{"formula": "RuNiAl6", "sg": "P-6m2, #187", "xc": "DFT (LDA)", "cell parameter a [Å]": 4.177, "cell parameter along the c axis [Å]": 7.622}
{"formula": "ordered In0.5Al0.5P0.5Sb0.5", "sg": "R3m, #160", "case": "S-on-P substitution, dopant: S, 14.3%", "xc": "DFT-PBE", "cell parameter a [Å]": 4.346, "cell parameter along the c axis [Å]": 20.94, "average distance from the dopant site to its 4 nearest neighbors [Å]": 2.650, "volume change per atom [%]": 1.307}
{"formula": "MgZnTe2", "sg": "R3m", "xc": "DFT-PBEsol", "cell parameter a [Å]": 4.403, "cell parameter along the c axis [Å]": 21.82, "ρ_calc [g/cm3]": 4.689, "mean nearest-neighbour (NN) spacing [Å]": 2.670, "min. internuclear distance [Å]": 2.634}
{"formula": "GaSb", "sg": "P3m1", "xc": "DFT-r2SCAN", "cell parameter a [Å]": 4.321, "cell parameter along the c axis [Å]": 7.129}